Calculated properties

Compound & System & Theory & Remark & ¹⁷O quadrupolar coupling constant C_Q [MHz] \\
\hline
amorphous phase of In-Ga-Zn-O with 10:1:1 cation stoichiometry & O atom (bonded to 4 In; 3.24 Å from the defect) at an O vacancy holding one H (charge -1; as H on metal; the missing O was bonded to 3 In; nearest metals In at 2.1 Å, In at 2.2 Å, In at 2.3 Å, In at 2.6 Å and In at 3.6 Å) & LAK on r2SCAN geometries & such values missed their lab check; a learned potential made the glass; it may ionize in a larger cell; metals trap two of the electrons, and in HSE06 such forms are almost never as stable as charge +1 & -2.51 \\
amorphous ternary oxide containing gallium and zinc in a mole ratio of 1 to 2 & O atom (bonded to 2 Ga and 2 Zn; to 2 Ga and 1 Zn without the defect; 3.15 Å from the defect) at an O vacancy (charge 0; the missing O was bonded to 2 Ga and 1 Zn; nearest metals Ga at 1.6 Å, Ga at 1.6 Å, Zn at 2.9 Å, Zn at 3.4 Å and Zn at 3.4 Å) & HSE06 on r2SCAN geometries & such values missed their lab check; a learned potential made the glass; includes a lasting rearrangement of the glass & -3.37 \\
amorphous phase of In-Ga-Zn-O with 3:1:1 cation stoichiometry & O atom (bonded to 2 In, 1 Ga and 1 Zn at 1.87 to 2.54 Å), quenched, defect-free, sample ID 3 & r2SCAN with semicore states & such values missed their lab check; a learned potential made the glass & -2.65 \\
amorphous phase of In-Ga-Zn-O with 2:1:2 cation stoichiometry & O atom (bonded to 2 In and 1 Ga; 3.41 Å from the defect) at an O vacancy (charge +2; the missing O was bonded to 2 In and 1 Zn; nearest metals In at 2.3 Å, In at 2.4 Å, Zn at 2.8 Å, In at 2.8 Å and In at 3.1 Å) & LAK on r2SCAN geometries & such values missed their lab check; a learned potential made the glass & 4.03 \\